| Formula | Symmetry | Case | Method | Remark | Phonon thermal conductivity degradation (T = 300 K) [%] | Defect-induced thermal resistivity at 300 K [m K/kW] |
|---|---|---|---|---|---|---|
| 4H-SiC | P63mc | Li on C's site, 4H polytype, quasi-cubic (k) C site, charge -1, Li relaxed off the site, like an interstitial beside a vacancy, no free-carrier scattering, 1e20 defects/cm³, averaged over directions | HSE06 (partly with r2SCAN force constants) + T-matrix and Boltzmann transport | the same calculation in r2SCAN missed its lab check on dopants that give free carriers; the defect's scattering is probably a little low; from a small supercell, whose images affect the defect strongly | 55 | 2.6 |